{"compound": "KLaO₂(0001)/Ge₂As₂Te₅(0001)", "method": "r2SCAN+rVV10", "W_sep [J m-2]": 0.328, "minimum distance across the interface d_min [Å]": 3.54, "interface dipole [eV]": -2.81}
{"compound": "hexagonal ZnS(101̄0) [4H polytype]/BaSe₃(100)", "method": "r2SCAN+rVV10", "W_sep [J m-2]": 0.450, "minimum distance across the interface d_min [Å]": 2.48, "interface dipole [eV]": 0.166}
{"compound": "Fm-3m Rb2TeCl6(110) on Pa-3 MgTe2(110), fit 2", "method": "r2SCAN+rVV10", "W_sep [J m-2]": 0.226, "minimum distance across the interface d_min [Å]": 2.67, "interface dipole [eV]": -1.30}
{"compound": "OsAs₂(010)/InP(110)", "method": "r2SCAN+rVV10", "W_sep [J m-2]": 0.980, "minimum distance across the interface d_min [Å]": 2.28, "interface dipole [eV]": 0.115}
{"compound": "AuZn(100)/Cu₂CdGeTe₄(001)", "method": "r2SCAN+rVV10", "remark": "this method failed a lab check: work of separation", "W_sep [J m-2]": 1.14}
{"compound": "ScS(100)/NaF(100)", "method": "r2SCAN+rVV10", "remark": "this method failed a lab check: work of separation", "W_sep [J m-2]": 0.275}
{"compound": "HoTe(100)/ZnIn₂Te₄(100), fit 3", "method": "r2SCAN+rVV10", "remark": "this method failed a lab check: work of separation", "W_sep [J m-2]": 0.463}
{"compound": "Ta₂GaC(0001)/ZnSe(110)", "method": "r2SCAN+rVV10", "remark": "this method failed a lab check: work of separation", "W_sep [J m-2]": 2.41}
{"compound": "TaB₂(101̄2)/Sr₃As₄(010)", "method": "r2SCAN+rVV10", "remark": "this method failed a lab check: work of separation", "W_sep [J m-2]": 2.18}
{"compound": "Cd(0001) deposited on anti-rutile-structured Ti₂N(111)", "method": "r2SCAN+rVV10", "W_sep [J m-2]": 1.63, "W_ad (capped at 2γ_metal) [J m-2]": 0.919, "wetting angle [degrees]": 0, "interface spacing [Å]": 2.55}
{"compound": "Mg(101̄0)/La₂Si₂O₇(001), fit 3", "method": "r2SCAN+rVV10", "remark": "this method failed a lab check: work of separation", "W_sep [J m-2]": 1.10}
{"compound": "Im-3m W(110) on Cmcm V2B3(010)", "method": "r2SCAN+rVV10", "W_sep [J m-2]": 5.24, "minimum distance across the interface d_min [Å]": 2.49, "contact potential difference [eV]": 0.907}
{"compound": "P212121 GeF2(101) on P6322 BaAl2O4(0001)", "method": "r2SCAN+rVV10", "W_sep [J m-2]": 1.35, "minimum distance across the interface d_min [Å]": 1.68, "interface dipole [eV]": 1.27}
{"compound": "I-42d CuAlS2(110) on Fd-3m Si(100), fit 4", "method": "r2SCAN+rVV10", "W_sep [J m-2]": 1.27, "minimum distance across the interface d_min [Å]": 2.21, "interface dipole [eV]": 0.0303}
{"compound": "I4/mcm CuAl2(110) on Pnnm In4Se3(010)", "method": "r2SCAN+rVV10", "remark": "this method failed a lab check: work of separation", "W_sep [J m-2]": 0.629}
{"compound": "Mo(110) deposited on Ca-terminated orthorhombic perovskite-structured CaZrO₃(010)", "method": "r2SCAN+rVV10", "remark": "this method failed a lab check: a work of adhesion's change between two substrates", "W_sep [J m-2]": 1.38, "W_ad (capped at 2γ_metal) [J m-2]": 1.38, "wetting angle [degrees]": 126}
{"compound": "RuO₂(110)/RhSi(110)", "method": "r2SCAN+rVV10", "W_sep [J m-2]": 2.36, "minimum distance across the interface d_min [Å]": 1.70, "contact potential difference [eV]": 0.367}
{"compound": "SrCaSi(001)/rhombohedral Al₂O₃(112̄3), fit 4", "method": "r2SCAN+rVV10", "W_sep [J m-2]": 1.88, "minimum distance across the interface d_min [Å]": 2.35, "interface dipole [eV]": -0.0360}
{"compound": "Cd(0001) on TiAl-ended Ti3AlN(001) (antiperovskite structure)", "method": "r2SCAN+rVV10", "W_sep [J m-2]": 1.67, "W_ad (capped at 2γ_metal) [J m-2]": 0.919, "wetting angle [degrees]": 0, "interface spacing [Å]": 2.46}
{"compound": "Ir(111) deposited on lithium niobate-structured LiNbO₃(112̄0)", "method": "r2SCAN+rVV10", "remark": "this method failed a lab check: a work of adhesion's change between two substrates", "W_sep [J m-2]": 1.34, "W_ad (capped at 2γ_metal) [J m-2]": 1.34, "wetting angle [degrees]": 123}
{"compound": "Im-3m Na(100) on Im-3m W(100), fit 3", "method": "r2SCAN+rVV10", "W_sep [J m-2]": 1.39, "minimum distance across the interface d_min [Å]": 3.14, "contact potential difference [eV]": -1.72}
{"compound": "WSi₂(001)/Al(100)", "method": "r2SCAN+rVV10", "W_sep [J m-2]": 2.58, "minimum distance across the interface d_min [Å]": 2.42, "contact potential difference [eV]": 0.267}
{"compound": "Sb₂Te₂Se bilayer", "method": "r2SCAN+rVV10", "remark": "this method failed a lab check: work of separation", "work of separation W_sep [J m-2]": 0.314}
{"compound": "CdCN₂(011̄2)/rhombohedral Al₂O₃(011̄2)", "method": "r2SCAN+rVV10", "W_sep [J m-2]": 0.974, "minimum distance across the interface d_min [Å]": 1.98, "interface dipole [eV]": -0.651}
{"compound": "R-3m Bi2Se3(0001) on Pm-3m BaZrO3(100)", "method": "r2SCAN+rVV10", "W_sep [J m-2]": 0.397, "minimum distance across the interface d_min [Å]": 3.13, "interface dipole [eV]": 0.0107}
{"compound": "Au(110)/hexagonal CdS(101̄0)", "method": "r2SCAN+rVV10", "remark": "this method failed a lab check: work of separation", "W_sep [J m-2]": 1.08}
{"compound": "Na(110)/IrGe₄(101̄1)", "method": "r2SCAN+rVV10", "W_sep [J m-2]": 1.38, "minimum distance across the interface d_min [Å]": 2.82, "contact potential difference [eV]": -1.68}
{"compound": "I41/amd Sn(101) on Pmmn RuB2(100), fit 4", "method": "r2SCAN+rVV10", "W_sep [J m-2]": 1.96, "minimum distance across the interface d_min [Å]": 2.33, "contact potential difference [eV]": -0.647}
{"compound": "SrHg(100)/CdAs₂O₆(101̄0)", "method": "r2SCAN+rVV10", "remark": "this method failed a lab check: work of separation", "W_sep [J m-2]": 3.48}
{"compound": "Fm-3m Al(110) on I4/mmm Y2BiO2(101)", "method": "r2SCAN+rVV10", "W_sep [J m-2]": 1.17, "minimum distance across the interface d_min [Å]": 1.80, "contact potential difference [eV]": 1.69}
{"compound": "RbO(001)/BAs(110)", "method": "r2SCAN+rVV10", "W_sep [J m-2]": 0.450, "minimum distance across the interface d_min [Å]": 3.50, "interface dipole [eV]": -3.32}
{"compound": "B(011̄2)/monoclinic BiVO₄(010)", "method": "r2SCAN+rVV10", "W_sep [J m-2]": 3.08, "minimum distance across the interface d_min [Å]": 1.42, "interface dipole [eV]": 0.0467}